{"formula": "gas-phase dissociation TeMe(vinyl) → TeMe + C2H3", "xc": "ωB97M-V//ωB97X-D3(BJ)", "remark": "not checked against measurements", "bond dissociation energy at 0 K [eV]": 2.59}
{"formula": "α-cristobalite SiO2(101) surface with 4.9 single silanol groups per nm²", "case": "C atom (in C6H19HfN4; bonded to 3 H and C; one of 2 alike) of the adsorbed product of the step O-Hf(NEtMe)3* + N2H4 → O-Hf(NEtMe)2(NHNH2)* + HNEtMe (earlier: Hf(NEtMe)4 binds at O-H and loses NEtMe as HNEtMe), areal coverage of 0.61 per square nanometer", "xc": "r²SCAN+rVV10", "remark": "the product may have lower forms", "C-H bond distance [Å]": 1.09, "C–C bond length [Å]": 1.53, "height relative to the topmost heavy atom of the surface before adsorption [Å]": 1.9}